Calculated properties

We ran r2SCAN meta-GGA on trigonal Pt₂ZnGe₂ (P3̄m1) (P = 8 GPa) and found that its lattice parameter a is 4.246 Å, its lattice parameter c is 5.109 Å, its density is 12.50 g/cm^3, its mean nearest-neighbor separation is 2.504 Å, its shortest Pt nearest-neighbour distance is 2.472 Å and its longest Pt–neighbour distance in the first coordination sphere is 2.637 Å.

We ran PET-MAD-S 1.6 (machine-learned potential) on monoclinic CsMgAlP₂ (C2/m) and found that its atomic volume is 27.5 Å3/atom.

When monoclinic Co₃Pt₂Cu (C2/m) is calculated with EAM (force field), the modulus of rigidity (Hill average) is 54.53 GPa, the E_VRH is 149.5 GPa, the Poisson's ratio from the Hill-averaged bulk and shear moduli is 0.371, the longitudinal sound velocity v_l (polycrystalline) is 4.311 km s⁻¹, the polycrystalline shear wave velocity is 1.952 km s⁻¹ and the Θ_D (elastic) is 284.7 K.

We ran r2SCAN meta-GGA on monoclinic Ag₃P₁₁ (Cm) (+2% (100) biaxial strain, out-of-plane dimension fixed) and found that its theoretical lowest direct bandgap is 1.425 eV.

We ran DFT (PBEsol) on RhNi6Cu5 (Immm) and found that its DOS near E_F (about ±0.4 eV) is 1.340 states/eV per atom, its spin polarization near the Fermi level is -21.54 % and its maximum site-projected spin moment is 0.317 Bohr magnetons.

When hexagonal Li₂NbVSe₄ (P6̄m2) is calculated with PET-OMat-S (machine-learned potential), the bulk elastic modulus is 63 GPa.

We ran DFT (PBEsol) on tetragonal GdAgOS (P4/nmm) (remark: without LO-TO splitting) and found that its highest-frequency Γ mode without LO–TO splitting is 489 1/cm.

We ran HSE06@PBE on orthorhombic Ge₂N₂O (Imm2) (+1% (100) biaxial strain) and found that its theoretical VBM–CBM gap is 4.02 eV.

We ran PET-OMat-S (machine-learned potential) on LaRu12 (I4/mmm) and found that its formation energy per atom is 0.20 eV atom⁻¹.

When trigonal MgAl₂ZrO₆ (P3̄m1) is calculated with rigid-ion Morse (force field) (remark: without LO-TO splitting), the highest-frequency Γ mode without LO–TO splitting is 931 1/cm.

We ran r2SCAN+rVV10 on NiAgAl2 (Imm2) and found that its DOS near E_F (about ±0.2 eV) is 0.386 states/eV per atom and its average Fermi velocity is 6.931 10⁵ m/s.

When orthorhombic Fe₂TlTe₃ (Cmcm) is calculated with DFT (PBEsol), the formation energy per atom is -0.02 eV atom⁻¹.

We ran DFT (PBEsol) on LiInGeS4 (I-4) and found that its conduction-band effective mass is 0.35 m0.

When 1T-ZrTe₂ (shear strain of +3.6% between the [112̄0] and [11̄00] directions) is calculated with HSE06+D3(BJ), the theoretical VBM–CBM gap is 0.00 eV.

We ran vdW-DF2 on tetragonal GaBN₂ (P4̄m2) (+2% axial strain in the [110] direction) (remark: doubtful: the result may have an error that comes from the set-up or the analysis) and found that its hole eff. mass (directional harmonic avg.) is 0.587 m0.

We ran BLYP on orthorhombic Zr₃Ni₄Ge₂Si₂ (Immm) (+3% (010) biaxial strain) and found that its DOS near E_F (about ±0.4 eV) is 0.448 states/eV per atom.

We ran HSE12 on orthorhombic Au₄NiGa (Cmmm) and found that its atomic volume is 15.8 Å3/atom.

We ran r2SCAN meta-GGA on tetragonal RuCu₅ (P4/mmm) and found that its atomic volume is 11.9 Å3/atom.

When TiSnSe4O12 (P-1) is calculated with MACE-MPA-0 (machine-learned potential), the bulk elastic modulus is 36 GPa.

When a two-dimensional (2D) nanosheet of GeSeTe (both in-plane lattice constants changed by +1%) is calculated with HSE12s, the theoretical VBM–CBM gap is 0.00 eV.

We ran r2SCAN meta-GGA on trigonal RbCrTe₂O₈ (P3̄) and found that its maximum site-projected spin moment is 2.809 Bohr magnetons.

We ran r2SCAN meta-GGA on tetragonal La₂CuAu₃Sn₄ (P4̄m2) (+0.8% (110) biaxial strain) and found that its atomic volume is 24.0 Å3/atom.

We ran PBEsol+DMFT on NbMnPt4Al2 (P4/mmm) (on the lattice of CrMnPt4Al2) and found that its largest paramagnetic-state d-shell local moment at long times is 3.561 Bohr magnetons and its instantaneous d-shell moment (maximum over sites) is 3.711 Bohr magnetons.

When hexagonal W₃NbSe₈ (P6̄m2) is calculated with GFN1-xTB (tight binding), the atomic volume is 18.6 Å3/atom.

When orthorhombic V₃GaN (Cmcm) is calculated with BEEF-vdW, the theoretical VBM–CBM gap is 0.00 eV.

When orthorhombic Pb₃Hg₂Se₂Te₃ (Immm) is calculated with r2SCAN meta-GGA, the DOS near E_F (about ±0.2 eV) is 0.136 states/eV per atom.

When ScTaCo (P4/nbm) is calculated with r2SCAN meta-GGA, the formation energy per atom is -0.10 eV atom⁻¹.

We ran SevenNet-0 (machine-learned potential) on cubic ZnLi₇ (Fm3̄m) (remark: without LO-TO splitting) and found that its highest-frequency Γ mode without LO–TO splitting is 291 1/cm.

We ran HSE06 hybrid DFT on tetragonal Nb₈Re (I4/mmm) and found that its formation energy per atom is -0.12 eV atom⁻¹.

When orthorhombic PtCo₄Ni₃ (Pmm2) (+2% (010) biaxial strain, out-of-plane dimension fixed) is calculated with HSE06 hybrid DFT (remark: doubtful: the cells may be in different spin or electronic states, so their differences needn't come from the stated change), the DOS near E_F (about ±0.2 eV) is 0.406 states/eV per atom, the spin polarization near the Fermi level is -44.85 % and the maximum site-projected spin moment is 2.220 Bohr magnetons.

When triclinic C₁₄H₁₂F₁₂I₂N₂ (P1̄) (P = 4 GPa) is calculated with r2SCAN+D3(BJ) (remark: doubtful: two programs disagree under rVV10), the conduction-band effective mass is 6.92 m0.

When monoclinic ordered Cs₁.₅Rb₀.₂₅K₀.₂₅HgP (Cm) (constrained to the Cs₆RbKAu₄P₄ lattice) is calculated with r2SCAN meta-GGA, the DOS near E_F (about ±0.4 eV) is 0.327 states/eV per atom.